First-principles data

interstitial Pb in amorphous Si3N4, total cell charge 0, mean over cells of the lowest-energy site
functional: r2SCAN
remark: a learned potential made the glass; the guest binds to a flaw of the glass in some cells
QTAIM charge of Pb: 1.23 e
total magnetisation: 0 μ_B